With PBEsol on HSE06 geometries, we obtain for Ge in an interstitial position (Ge_{i}) in Si (silicon) (charge +1, spin 1/2, about C3v symmetry, nucleus: Si with 4 Si at 2.38 to 2.40 Å and 1 Ge at 2.71 Å, 2.71 Å from the atom with the most spin) (remark: this charge is never the stable one; probably depends on the cell's size) an integrated spin magnetization in the atom's Voronoi volume of 0.019 electrons.

Calculations on a pair made of H in an interstitial position and a vacant Si site (H_{i}–Va_{Si}) in 4H-silicon carbide (4H polytype, charge -1, spin 1, on the hexagonal site of Si, about C3v symmetry, nucleus: Si with 4 C at 1.88 to 1.89 Å, 4.65 Å from the atom with the most spin, mean of 3 alike) with HSE06 yield an integrated spin magnetization in the atom's Voronoi volume of 0.003 electrons and a p contribution to the site's PAW-sphere spin magnetisation of 0.001 electrons.

With PBEsol on HSE06 geometries, we obtain for Zr on Hf's site in monoclinic HfO2 [P21/c] (charge -1, spin 1/2, about C1 symmetry, nucleus: Hf with 7 O at 2.03 to 2.24 Å, 3.34 Å from the atom with the most spin) an integrated spin magnetization in the atom's Voronoi volume of 0.055 electrons.